When Rb2K2SeS (#31) is calculated with MACE-MPA-0 (machine-learned potential), the formation energy is -1.05 eV per atom.
When CaCu2GaGe (#107) is calculated with DFT-HSE06, the formation energy is -0.35 eV per atom.
We ran DFT-PBEsol on In2Ga4AsN3Sb2 (P1) (remark: doubtful: it relaxed to a cell whose proportions differ from the given one's by over 8%) and found that its formation energy is -0.03 eV per atom.
We ran PET-OMAD-S (machine-learned potential) on MoCuZn (P4mm) and found that its formation energy is 0.11 eV per atom.
When Au2SiTe3 (Cmc21) is calculated with SCAN+rVV10, the formation energy is 0.01 eV per atom.
We ran DFT-PBEsol on Li4Ag4SeS3 (#8) and found that its formation energy is -0.68 eV per atom.
We ran DFT-PBEsol on Y2NiZn (#123) and found that its formation energy is -0.36 eV per atom.
When TlHPbF6 (#1) is calculated with DFT (LDA) (remark: doubtful: it includes the strain energy of another functional's geometry), the formation energy is -1.99 eV per atom.
When Y2SbTe (P4/mmm) is calculated with DFT (LDA), the formation energy is -1.40 eV per atom.
When Sc4Ag4AlIn3 (#44) is calculated with OFR2 (remark: doubtful: it includes the strain energy of another functional's geometry), the formation energy is -0.37 eV per atom.
When Cd2Be4S5Se (#160) is calculated with r2SCAN+D3(BJ), the formation energy is -0.97 eV per atom.
When PbSnS2 (#38) is calculated with RPA@r2SCAN, the formation energy is -0.63 eV per atom.
We ran DFT-PBEsol on Y6CN2O3 (#12) and found that its formation energy is -2.31 eV per atom.
We ran PET-OMAD-S (machine-learned potential) on K2Pb2S3 (C2/m) and found that its formation energy is -0.79 eV per atom.
We ran DFT-HSE06 on Ca4Sc6O13 (I-43m) and found that its formation energy is -3.28 eV per atom.
We ran DFT-r2SCAN on InGa5As3Sb3 (#156) and found that its formation energy is -0.30 eV per atom.